First-principles data

formula & symmetry & theory & remark & magnetic moment [μB/atom] & expt. \\
\hline
IrP$_{2}$ (iridium diphosphide) & P2$_{1}$/c & r2SCAN & - & 0.00 & - \\
B2 RhGa & - & PBE & - & 0.00 & - \\
post-perovskite manganic oxide & - & r2SCAN & - & 0.00 & - \\
Sr$_{3}$Ta$_{2}$O$_{8}$ & R$\bar{3}$m & HSE06 & - & 0.00 & - \\
Au$_{2}$TcI$_{6}$ & C2/m & r2SCAN+rVV10 & - & 0.00 & - \\
TlLuF$_{6}$ & P$\bar{6}$ & r2SCAN & - & 0.00 & - \\
TlFeSe$_{2}$ & Pna2$_{1}$ & r2SCAN & - & 0.00 & - \\
NaEuTi$_{2}$O$_{6}$ & Cm & r2SCAN & - & 0.00 & - \\
Fe$_{3}$SnSb$_{2}$ & Cmmm & PBEsol & - & 0.00 & - \\
RuSi$_{4}$P$_{4}$ & C2 & r2SCAN & - & 0.00 & - \\
GdRuSi & P4/nmm & r2SCAN & - & 2.57 & saturation moment per atom 2.3 μB (CeFeSi type, 4 K, approximate, field-oriented free powder, magnetometry) \\
LiLuO$_{2}$ & P3m1 & PBE0 & - & 0.00 & - \\
Ni$_{3}$TeO$_{6}$ (trinickel tellurate) & R3 & r2SCAN & - & 0.20 & - \\
CrGeO$_{4}$ & I4$_{1}$md & r2SCAN+U & - & 0.33 & - \\
CoMnF$_{4}$ & C2/m & r2SCAN+U & - & 0.83 & - \\
EuB$_{2}$S$_{4}$ & I422 & r2SCAN+rVV10 & - & 1.00 & - \\
CaCoGa$_{5}$ & P4/mmm & r2SCAN & - & 0.00 & - \\
ScB2C2 & Pbam & PBE & - & 0.00 & - \\
K$_{2}$NiF$_{5}$ & P4/mmm & r2SCAN & the magnetic order is undecided & 0.00 & - \\
SbBO4 & I41/amd & PBE & - & 0.00 & - \\
LiFe$_{4}$PdO$_{8}$ & C2/m & r2SCAN+U & - & 0.07 & - \\
Li$_{9}$MoTc$_{7}$O$_{32}$ & Amm2 & r2SCAN & - & 0.00 & - \\
MnVO$_{3}$ & Cc & r2SCAN+rVV10 & - & 0.00 & - \\
Zr$_{4}$SnB$_{2}$Te & P$\bar{6}$m2 & r2SCAN & - & 0.00 & - \\
Ta2As & Pnma & r2SCAN & - & 0.00 & - \\
NaYTe$_{2}$ & R$\bar{3}$m & PBE & - & 0.00 & - \\
Eu$_{2}$GeS$_{4}$ & P2$_{1}$ & PBE & - & 2.00 & - \\
K2CoO3 & C2/m & r2SCAN & - & 0.00 & - \\
BeNiF5 & P1 & r2SCAN+U & - & 0.14 & - \\
Na$_{6}$Sn$_{2}$S$_{7}$ & C2/c & r2SCAN & - & 0.00 & - \\
ZrF4 & I4/mmm & r2SCAN+rVV10 & - & 0.00 & - \\
Rb$_{3}$Ca$_{2}$Br$_{7}$ & I4/mmm & r2SCAN+rVV10 & - & 0.00 & - \\